DFT results

We ran DD-RSH-CAM on a W atom occupying a Ta lattice site in T-TaYO4 and found that its (+/0) CTL above the VBM is 4.53 eV, its (+/0) CTL below the CBM is 2.83 eV, its (0/−) CTL above the VBM is 5.25 eV and its (0/−) CTL below the CBM is 2.12 eV.

We ran DD-RSH-CAM on a Cl atom occupying a Se lattice site in monoclinic GaCsSe3 in #14 (reduced coordinates (0.5, 0.67, 0.69), position 4e) and found that its (+/−) CTL above the VBM is 1.68 eV and its (+/−) CTL below the CBM is 1.86 eV.

We ran DD-RSH-CAM on Se on As's site in CaGa2As2 in R-3m and found that its (+/0) CTL above the VBM is 0.37 eV and its (+/0) CTL below the CBM is 0.01 eV.

We ran r2SCAN with HSE06 band edges on a F atom occupying an O lattice site in monoclinic BaHI3O9 in #14 (reduced coordinates (0.34, 0.7, 0.74), position 4e) and found that its (+/−) CTL above the VBM is 2.69 eV and its (+/−) CTL below the CBM is 2.05 eV.

When a N atom occupying a S lattice site in trigonal Ga2Mg2SeS4 in #164 (2d (1/3, 2/3, z) with z = 0.4) is calculated with r2SCAN+rVV10 with HSE06 band edges, the (0/−) CTL above the VBM is 0.16 eV and the (0/−) CTL below the CBM is 1.18 eV.

We ran HSE06 on a complex of a S atom occupying an O lattice site and a Si atom occupying a Hf lattice site in baddeleyite-type HfO2 (remark: some electrons of S_O–Si_Hf(-2) may be the host's own; a level of S_O–Si_Hf may be missing) and found that its (0/2−) CTL above the VBM is 5.36 eV and its (0/2−) CTL below the CBM is 0.33 eV.

We ran DD-RSH-CAM on a Li atom occupying a Zn lattice site in orthorhombic Zn2La2O5 in #62 (4a (0, 0, 0)) and found that its (+/−) CTL above the VBM is 0.84 eV and its (+/−) CTL below the CBM is 3.88 eV.

We ran r2SCAN with HSE06 band edges on F on O's site in columbite-type MgV2O6 in Pbcn (site 8d at 0.1 0.4 0.05) (remark: further charges may be stable) and found that its (+/0) CTL above the VBM is 2.51 eV and its (+/0) CTL below the CBM is 1.05 eV.

When a Co atom occupying a Mg lattice site in double perovskite WMgBa2O6 in #225 is calculated with HSE06, the (0/−) CTL above the VBM is 4.06 eV and the (0/−) CTL below the CBM is 0.25 eV.

When an interstitial H atom in triclinic SrSi7P10 in #1 is calculated with HSE06, the (+/0) CTL above the VBM is 1.34 eV and the (+/0) CTL below the CBM is 0.02 eV.

We ran r2SCAN with HSE06 band edges on the In self-interstitial in orthorhombic In2CaS4 in #66 (remark: further charges may be stable) and found that its (3+/2+) CTL above the VBM is 0.63 eV, its (3+/2+) CTL below the CBM is 2.48 eV, its (2+/+) CTL above the VBM is 0.67 eV, its (2+/+) CTL below the CBM is 2.44 eV, its (+/0) CTL above the VBM is 3.08 eV and its (+/0) CTL below the CBM is 0.02 eV.

We ran r2SCAN with HSE06 band edges on a N atom occupying an O lattice site in Sc2ZnO4 spinel and found that its (+/0) CTL above the VBM is 1.49 eV, its (+/0) CTL below the CBM is 3.39 eV, its (0/−) CTL above the VBM is 2.06 eV and its (0/−) CTL below the CBM is 2.82 eV.

When an Al atom occupying a Ge lattice site in trigonal BaGeTeO6 in #149 is calculated with r2SCAN with HSE06 band edges (remark: further charges may be stable), the (0/−) CTL above the VBM is 1.92 eV and the (0/−) CTL below the CBM is 3.11 eV.

When a vacancy on the Te sublattice in hexagonal AlGaTe2 in #187 (Wyckoff position 2i (2/3, 1/3, 0.14)) is calculated with HSE06, the (0/−) CTL above the VBM is 0.66 eV, the (0/−) CTL below the CBM is 0.54 eV, the (−/2−) CTL above the VBM is 0.90 eV and the (−/2−) CTL below the CBM is 0.30 eV.

We ran r2SCAN+rVV10 with HSE06 band edges on Li on Sr's site in SrMg2Bi2 in P-3m1 and found that its (0/−) CTL above the VBM is 0.02 eV and its (0/−) CTL below the CBM is 1.10 eV.

When an Al atom occupying a Be lattice site in orthorhombic BeCdS2 in #33 is calculated with HSE06 (remark: further charges may be stable), the (+/−) CTL above the VBM is 3.52 eV and the (+/−) CTL below the CBM is 0.07 eV.